Computed values

Compound	Symmetry	System	Functional	Remark	Cleavage energy Ecl [J/m^2]
SSe3Sn2	Pm, #6	2D sheet, layer count 3	PET-MAD-S 1.6+D3(BJ) (machine-learned potential)	-	0.31
1T-PtSe2	P-3m1, #164	2D sheet, layer count 3	DFT-PBE	doubtful: it includes the strain energy of another functional's geometry	-0.10
1T-HfS2	P-3m1, #164	2D sheet, layer count 5	PBE+D3(BJ)	-	0.43
SrBi2O4	C2/m	sheet, 1 layer	PBE+D3(BJ)	-	0.45
BrOV	Pmmn, #59	2D sheet, layer count 2	PBE+D3(BJ)	-	0.29
TiSnS4	P2/m	sheet, 1 layer	rev-vdW-DF2	-	0.40
Janus SSeSn	P3m1, #156	2D sheet, layer count 2	PET-MAD-S 1.6+D3(BJ) (machine-learned potential)	-	0.32
rhombohedral ZnIn2S4	R3m	sheet, 1 layer	PBE+D3(BJ)	-	0.57